Simulation summary

- orthorhombic CoMnGe: r²SCAN V/N 13.0 Å^3/atom
- RhSrSb (space group Pnma, No. 62): r²SCAN+rVV10, harmonic min. optical phonon freq. at Γ (DFT-r2SCAN, neg. if imag.) 60 cm⁻¹, r2SCAN maximum zone-center phonon frequency without the nonanalytic correction 176 cm⁻¹, lowest r2SCAN vibrational frequency among modes that double the unit cell (negative for an imaginary mode) 43 cm⁻¹, r²SCAN minimum phonon frequency (negative if imaginary, otherwise set to 0) 0 cm⁻¹, maximum phonon energy ħω_max (r²SCAN) 178 cm⁻¹, average phonon frequency ⟨ω⟩ calculated with r2SCAN 119 cm⁻¹
- In4LaBa3 (space group P4/mmm, No. 123): PBEsol crystallographic density D_x 6.06 g/cm^3, decomposition energy (negative if stable) 54 meV per atom, DOS at E_F 0.71 per eV per atom
- CoPtO2 (space group R-3m), (01-12) surface: RPBE ΔE_O (RPBE) 2.02 eV, ΔE_Cl (RPBE) -0.19 eV, DFT-RPBE ΔΔE_ads(O − Cl) 2.21 eV
- Sc5S2 (space group C2/c, No. 15): r²SCAN+rVV10 incompressibility 78 GPa
- GdIrCu (space group Pnma): r²SCAN V/N 18.3 Å^3/atom
- silver hexafluorophosphate(100) slab (space group Fm-3m, No. 225): DD-RSH-CAM, as a correction to r²SCAN+rVV10 (remark: about 0.5 eV less on a face of like energy; the crystal distorts in a learned potential) IP (DD-RSH-CAM) 11.92 eV, electron affinity χ calculated with DD-RSH-CAM 1.48 eV
- PbGe2I6 (space group R-3m, No. 166): G₀W₀@r²SCAN (with r²SCAN's spin-orbit coupling added) minimum vertical band gap from one-shot GW with spin-orbit coupling 2.69 eV, theoretical G0W0+SOC direct–fundamental gap difference 0.00 eV
- Fe4Cu3SmO12(211) slab (space group Im-3, No. 204): r²SCAN surface energy γ 1.29 J m-2
- AlCd2AgTe4(001) slab (space group I-42m, No. 121): r²SCAN+rVV10 surface energy γ 0.44 J m-2
- CoNbAs (space group Pnma, No. 62): r²SCAN crystallographic density D_x 9.01 g/cm^3, decomposition energy (negative if stable) 32 meV per atom, crystal binding energy relative to isolated atoms 5.17 eV per atom, DOS at E_F 0.40 per eV per atom
- CuCoZr4(001) slab (space group I422, No. 97): r²SCAN surface energy γ 1.83 J m-2
- CeCrB2O6 (space group R-3, No. 148): r²SCAN+U formation enthalpy -2.96 eV per atom
- La2Pt3Si (space group R-3m): r²SCAN total magnetic moment per atom 0.00 μB/atom
- CaSr2P2 (space group Cmc2_1, No. 36): r²SCAN theoretical E_g (direct) 1.74 eV
- tetragonal calcium metasilicate perovskite (space group I4/mcm, No. 140): the study of doping limits (r²SCAN, against HSE06's band edges) CBM energy minus n-type Fermi-level pinning energy 1.85 eV, E_pin(p-type) − E_VBM 0.85 eV, lower of the n-type and p-type doping limits 0.85 eV
- AlCuLi2O4 (space group P2/m, No. 10), neutral O monovacancy (VO): r²SCAN vacancy-induced change in total magnetic moment 2 Bohr magnetons
- Sc6GeSe5 (space group C2/m, No. 12): r²SCAN+rVV10 incompressibility 87 GPa
- SnNbTi (space group Cmcm, No. 63): r²SCAN formation enthalpy -0.32 eV per atom
- Nb2TiZnO8 (space group C2/c, No. 15): r²SCAN formation enthalpy -2.81 eV per atom
- potassium tetrasilicate (space group P-1, No. 2): DD-RSH-CAM theoretical bandgap 9.46 eV
- CrCa4N4 (space group Pnma, No. 62): r²SCAN total magnetic moment per atom 0.00 μB/atom
- MgSm2Se4 (space group Fd-3m, No. 227): r²SCAN+rVV10 V/N 29.0 Å^3/atom
- double perovskite Ca2FeWO6 (space group P21/c): r²SCAN+U maximum local magnetic moment 3.44 Bohr magnetons, J_s 0.00 T, energy gain of the FM state over the most stable alternative spin configuration -7 meV per magnetic atom